DFT results

formula; system; method; remark; result
H-terminated Si(001)-(2×1) except at the reaction site; reaction AsH3(g) → AsH2* + H* (dissociative adsorption) at the two atoms of one dimer (bare Si and bare Si), cell cross-section 2.36 nm² parallel to the surface; r2SCAN+rVV10; not checked against measurements; "adsorption energy before reaction (negative if bound) -0.81 eV; reaction energy (from the separated reactants to the product) -2.63 eV"
amorphous SiO2 with 4.1 Si-CH3 per nm²; etch step (*O)2Si(CH3)2 + HF(g) → (*O)2SiF(CH3) + CH4(g) (HF replacing CH3), at the Si that starts bonded to O at 1.64, O at 1.65, C at 1.84 and C at 1.85 Å, whose 1.84 Å bond breaks, 1.45 nm² cell; HSE06-D3(BJ)//r2SCAN+rVV10 with a ωB97M-V cluster correction; "not checked against measurements; one patch of a glass that a learned potential made; one site of one small amorphous model"; adsorption energy before reaction (negative if bound) -0.37 eV
Si0.5Ge0.5(100)-(2×1), with one Cl on each dimer atom; "etch step (*Ge)(*Si)GeCl2 + Cl2(g) → (*Si)GeCl3 + *GeCl (Cl2 breaking the Ge-Ge back bond; once the site has reacted with 1 Cl2), at the Ge that starts bonded to Cl at 2.18, Cl at 2.27, Si at 2.44 and Ge at 2.52 Å, whose 2.52 Å bond breaks, 1.22 nm² cell"; rev-vdW-DF2//r2SCAN+rVV10; "not checked against measurements; includes the strain of a crowded layer; one random arrangement of the alloy"; "adsorption energy before reaction (negative if bound) -0.01 eV; reaction energy (from the separated reactants to the product) -1.68 eV"
β-Si3N4(0001) with 6.0 NH2 and 6.0 NH per nm²; "reaction N-SiH(NMe2)2* + NH2 → N-Si(NMe2)2* + NH3 (hydrogen abstraction by a radical; following N-H* + SiH(NMe2)3 → N-SiH(NMe2)2* + HNMe2; the grafted Si is bonded to one NH of the surface), 1.50 nm² cell"; RPBE//r2SCAN+rVV10; "not checked against measurements; no other adsorption site was searched"; adsorption energy before reaction (negative if bound) -0.04 eV
H-terminated Ge(111) (one H per surface Ge atom); etch step (*Ge)3GeH + HCl(g) → (*Ge)2GeHCl + *GeH (HCl breaking the Ge-Ge back bond), computational cell spanning 1.25 nm² in the surface plane; HSE06-D3(BJ)//r2SCAN+rVV10 with a ωB97M-V cluster correction; not checked against measurements; "adsorption energy before reaction (negative if bound) -0.13 eV; reaction energy (from the separated reactants to the product) 0.34 eV"